Computed values

| Crystal | System | Method | Remark | Base-10 logarithm of the Arrhenius A factor for reaction from the adsorbed precursor state in s⁻¹ at 250 °C | log10[k(250 °C)/s⁻¹] for the adsorbed precursor state reacting |
|---|---|---|---|---|---|
| clean Ru(0001) | reaction [C2H3O2]* + Ru(cymene)(chd) → [C2H3O2]Ru(cymene)* + chd (Ru(cymene)(chd) = (1,3-cyclohexadiene)(p-cymene)ruthenium) at a full inhibitor layer of acetic acid (bound by AcOH → C2H3O2* + ½ H2; 7.6 per nm²), less one molecule per cell,, 1.57 nm² supercell, gas pressure 10 Pa | transition-state theory on r2SCAN+rVV10 | not checked against measurements; a spectator ligand has slipped on or left its metal; an unconfirmed saddle; with estimated vibrations | 12.3 | -11.5 |